DFT results

* GdRuO3 (space group Pnma): r2SCAN meta-GGA enthalpy of formation -2.38 eV atom⁻¹
* CrZr$_4$O$_8$ (space group #18): r2SCAN meta-GGA enthalpy of formation -3.35 eV atom⁻¹
* WO3 (space group P63): r2SCAN+rVV10 enthalpy of formation -2.32 eV atom⁻¹; vs expt.: WO3 (monoclinic, P21/c): formation enthalpy = -842.7 kJ/mol, or -2.184 eV/atom (298 K)
* Y$_3$WN$_5$ (space group #129): r2SCAN meta-GGA enthalpy of formation -1.51 eV atom⁻¹
* In$_2$WO$_3$ (space group #148): r2SCAN meta-GGA enthalpy of formation -1.46 eV atom⁻¹
* Ni$_2$MnFeH$_2$Te$_2$O$_{12}$ (space group #4): r2SCAN+U enthalpy of formation -1.34 eV atom⁻¹
* InAl(OH)₂F₄ (space group Imma, #74): HSE06 hybrid DFT enthalpy of formation -2.43 eV atom⁻¹
* Cs2LiCu2Fe2TaSe8 (space group P2): r2SCAN meta-GGA enthalpy of formation -0.85 eV atom⁻¹
* SrSi$_6$ (space group #63): r2SCAN meta-GGA enthalpy of formation -0.07 eV atom⁻¹
* FeVO3 (space group R-3): r2SCAN+U enthalpy of formation -2.12 eV atom⁻¹
* InReS$_3$ (space group #2): r2SCAN+rVV10 enthalpy of formation -0.63 eV atom⁻¹
* Cu$_2$MoO$_3$ (space group #71): r2SCAN meta-GGA enthalpy of formation -1.07 eV atom⁻¹